## the reaction MoO2F2(g) + 3 CH3OH(g) → Mo(s) + 3 HCHO(g) + 2 H2O(g) + 2 HF(g)
rev-vdW-DF2 results
remark: this method missed its lab check, putting depositions too far uphill
ΔE$_{rxn}$ (electronic): 3.92 eV
free energy of reaction, ΔG$_{r}$, at 200 °C and a partial pressure of 1 bar for each gas: 1.68 eV
free energy of reaction, ΔG$_{r}$, at 300 °C and a partial pressure of 1 bar for each gas: 1.28 eV
free energy of reaction, ΔG$_{r}$, at 400 °C and a partial pressure of 1 bar for each gas: 0.88 eV